Simulation summary

LDA (VWN) gives Mg3Au2Ag (P4/mmm, tetragonal) (constrained to the Mg3Ir2Ag lattice) a theoretical energy band gap of 0.00 eV.
HSE06 predicts that B3 BeSe ((110) in-plane biaxial strain of +0.8%) has a theoretical energy band gap of 3.49 eV. As measured, unstrained BeSe (F-43m) has a band gap of 4.0 eV.